{"compound": "Nb3NiZn", "space_group": "I4mm", "system": "-0.8% uniaxial strain along [100]", "method": "DFT-PBE", "atomic volume [A^3/atom]": 16}